Simulation summary

crystal	symmetry	functional	remark	result
2H-CuAlO2	P63/mmc	r²SCAN+rVV10 with independent particles and HSE06's gap, at long wavelengths	-	zero-frequency birefringence at the independent-particle level 0.290; static refractive index in the independent-particle approximation 2.15
MgPd2Ga	Fm-3m, cubic	DFT-r2SCAN	-	net magnetic moment μ 0.00 Bohr magnetons per atom
Au3InSb2	Cmcm, orthorhombic	r²SCAN+rVV10	-	mean absorption cross section per unit volume of a small sphere in water at wavelengths from 700 to 1350 nm 2.4 μm² per μm³; mean absorption cross section per unit volume of a small sphere in water at wavelengths from 400 to 700 nm 14.0 μm² per μm³
CaPb3Br8	P-43m, cubic	r²SCAN+rVV10	without LO-TO splitting	highest optical phonon frequency at Γ 171 cm^-1